DFT results

| compound | space group | case | theory | remark | result |
|---|---|---|---|---|---|
| the gas-phase dissociative ionization e⁻ + MgCp(tBu) → Mg(tBu)⁺ + Cp + 2 e⁻ | - | - | PBE0-D3(BJ)//ωB97X-D3(BJ) | not checked against measurements | thermochemical threshold at 0 K 9.68 eV |
| reaction NiCp(NO)* + O* → Ni(NO)* + cyclo[CH(O)CHCHCHCH]* on Ni(111) | - | - | RPBE//rev-vdW-DF2 | this method puts whole depositions too far uphill; a ligand is bound by another atom than usual | reaction energy with each species adsorbed separately 1.51 eV |
| an O vacancy near the interface of amorphous Al2O3 on amorphous SiO2 | - | 6.1 Å into the amorphous SiO2 from interface 1, total charge 0, reaction: among the atoms of Si-Si + HF, a step that breaks F-H and forms Si-H and Si-F | r2SCAN+rVV10 | one path at one site in one model; may include a change elsewhere in the stack; not checked against measurements | final-state energy on the reaction path, measured from the unreacted neutral site and isolated HF -4.53 eV |
| β-Si₃N₄(0001) facet functionalized with F at 6.0/nm² and NH at 6.0/nm² | - | reaction Si* + F* + Hacnac(g) → Si(acnac)* + HF(g) (acnac = 4-iminopent-2-en-2-olate) at a top Si atom (originally bonded to 3 N and 1 F), 1.50 nm² cell | r2SCAN+rVV10 | not checked against measurements | reaction energy for uptake of the ligand 0.69 eV |
| cubic yttrium oxide | - | nitrogen-for-oxygen substitution adjacent to a hydrogen interstitial defect (N_O–Hᵢ), charge +1, spin 1/2, about C1 symmetry, nucleus: O with 4 Y at 2.17 to 2.35 Å, 4.6 Å from the atom with the most spin | DD-PBE0 on HSE06 geometries | this charge is never the stable one | a_iso(¹⁷O) -2.34 MHz; ¹⁷O anisotropic HFCC A_aniso (A∥ = A_iso + 2A_aniso) -1.94 MHz; eQV_zz/h at the ¹⁷O nucleus -0.77 MHz; Voronoi atomic spin population ρ 0.011 electrons |
| Si(100)-p(2×2) (clean, buckled dimers) | - | O atom (bonded to Mo, and to Si of the surface; O-Mo 1.89 Å, O-surface Si 1.68 Å) of intact adsorbed MoO2Cl2, coverage 0.85 per nm² | r2SCAN ΔSCF on r2SCAN+rVV10 geometries | its lab check passed, but had no case like this; at best metastable, as a reacted form is lower; less sure, as electrons probably drifted into a level that the hole pulls down | O 1s BE (vs. E_vac of the adsorbate-free surface, one-point calibration to experiment) 536.22 eV |
| decomposition of adsorbed CCC into adsorbed C2 and adsorbed C on Al/Cu-terminated θ-CuAl₂(101) | - | - | optB88-vdW//rev-vdW-DF2 | the same calculation in rev-vdW-DF2 missed its lab check; the surface itself rearranges | activation energy from the adsorbed reactant 1.48 eV |
| ZrSiO₄ with an amorphous structure | - | one H2O molecule, at one cell's bottleneck, in a ring of 1 Zr, 6 Si and 7 O atoms, centred 1.88 Å from the nearest atom of the undisturbed glass, closest contact H to O 1.92 Å | r2SCAN on r2SCAN+rVV10 geometries | not checked against measurements; a learned potential made the glass; for the intact gas, which may also react with the glass; a lower path may be missing | permeation barrier (highest point on the lowest-barrier path through the glass, relative to the free gas) 0.77 eV; bottleneck energy of the easiest diffusion path through the glass, relative to the most stable site 1.64 eV |
| zinc-blende gallium phosphide | F-43m | magnesium-for-gallium substitution adjacent to an oxygen-for-phosphorus substitution (Mg_Ga–O_P), charge -1, Cs symmetry, local vibrational mode: the highest of 3, shared by the defect's O and Mg | HSE06 at r2SCAN's lattice | - | harmonic mode frequency ω (64-site supercell, Brillouin zone sampled at one point) 491 cm⁻¹ |
| rhombohedral lanthanum aluminate | R-3c | magnesium-for-aluminum substitution adjacent to a silicon-for-aluminum substitution (Mg_Al–Si_Al), charge 0, C1 symmetry | RPBE at r2SCAN's lattice | - | interatomic distance d_Si–O from the defect Si, averaged over 2 adjacent O atoms 1.784 Å |
| monoclinic hafnium oxide | P2₁/c | sulfur-for-oxygen substitution adjacent to a tantalum-for-hafnium substitution (S_O–Ta_Hf), charge -1, spin 1, on the O site with 3 Hf at a mean 2.08 Å, about C1 symmetry, nucleus: Hf with 6 O at 2.04 to 2.34 Å and 1 S at 2.37 Å, 4.41 Å from the atom with the most spin | HSE06 hybrid DFT | - | Voronoi atomic spin population ρ 0.025 electrons; atomic s spin population ρs (PAW sphere) 0.001 electrons; l = 1 component of the spin population in the atom's PAW sphere 0.001 electrons; d-orbital spin population in the atom's PAW sphere 0.021 electrons |
| HfZrO4 | Pc | Ga on Hf's site next to Ti on Hf's site, polar orthorhombic phase, Hf and Zr in alternate (001) planes, charge 0, spin 1/2, about C1 symmetry, nucleus: O with 1 Ti at 1.85 Å and 1 Zr at 2.18 Å, with the most spin | HSE06 hybrid DFT | a lower, rearranged state exists | ¹⁷O HFC principal value Aii (lowest in magnitude) 30.1 MHz; ¹⁷O A-tensor eigenvalue of intermediate magnitude 32.9 MHz; principal component of A(¹⁷O) with the largest absolute value -213 MHz; core contribution to the ¹⁷O Fermi contact term 72.2 MHz |
| Ta₄N₅ | I4/m | V_Ta–H complex, H next to 1 N | r2SCAN meta-GGA | not checked against measurements | binding energy Eb between the vacancy and the H interstitial (zero-point vibrations omitted, positive if binding is favourable) 1.16 eV; Eb of interstitial H to the vacancy (with ZPE, Eb > 0 for attraction) 1.16 eV |
| bare a-InGaZnO₄ | - | reaction Si2Cl6 → SiCl3* + SiCl3* (dissociative adsorption; SiCl3 = trichlorosilyl), 1.16 nm² cell | transition-state theory on r2SCAN+rVV10 | this method missed its lab check on barriers; a barrierless path may exist; one patch of a glass that a learned potential made | log10 k for the surface reaction of the adsorbed reactant (k in s⁻¹, 100 °C) 11.5; log10 k for the surface reaction of the adsorbed reactant (k in s⁻¹, 200 °C) 11.8; log10 k for the surface reaction of the adsorbed reactant (k in s⁻¹, 300 °C) 12.0; log10 k for the surface reaction of the adsorbed reactant (k in s⁻¹, 400 °C) 12.2 |
| O vacancy near the interface of nitrided SiO2 on 4H-SiC(11-20) | - | 0.6 Å into the amorphous SiO2 from interface 1, at a site bonded to 2 Si | TASK | one site in one model; one charge is only metastable; the same calculation in HSE06 missed its lab check | ε(+2/+1) − E_VBM, 4H-SiC -0.08 eV; ε(+2/0) − E_VBM, 4H-SiC -0.16 eV; ε(+1/0) − E_VBM, 4H-SiC -0.24 eV; ε(0/-1) − E_VBM, 4H-SiC 4.81 eV |
| wurtzite gallium nitride | P6₃mc | indium-for-gallium substitution adjacent to a lithium-for-gallium substitution (In_Ga–Li_Ga), charge 0, spin 1, about C1 symmetry, nucleus: Ga with 4 N at 1.92 to 1.94 Å, 1.94 Å from the atom with the most spin | HSE06 hybrid DFT | the isotropic part lacks core polarization | ⁶⁹Ga isotropic hyperfine coupling -53.0 MHz; Ga-69 dipolar hyperfine constant A_dip (A∥ = A_iso + 2A_dip) 0.78 MHz |